Calculations on Ru7Pt (P-6m2) with DFT-HSE06 (remark: doubtful: it includes the strain energy of another functional's geometry) yield a ΔEf of 0.02 eV per atom.
With rMS-RPBEl, we obtain for LaCsS₂ (#194) (remark: doubtful: it includes the strain energy of another functional's geometry) a ΔEf of -1.86 eV per atom.
With DFT (LDA), we obtain for AuMoZr₂ (#123) a ΔEf of -0.40 eV per atom.
Calculations on CdPb₄S₃Se₂ (#107) with DFT-r2SCAN yield a ΔEf of -0.67 eV per atom.